Calculations on Ag4Cu2Ga in I4/mmm with PET-OMat-S (machine-learned potential) yield a shear modulus (Hill average) of 20.62 GPa, a Young's modulus (Hill average) of 57.37 GPa, an elastic constant C11 of 113.8 GPa, an elastic constant C12 of 67.99 GPa, an elastic constant C13 of 85.51 GPa and an elastic constant C33 of 87.98 GPa.